First-principles data

DFT (r2SCAN) gives RbInClF [Cc, No. 9] a ΔH_f of -2.0 eV per atom.
DFT (r2SCAN) gives lutetium oxysulphide [P-3m1, No. 164] a ΔH_f of -3.4 eV per atom.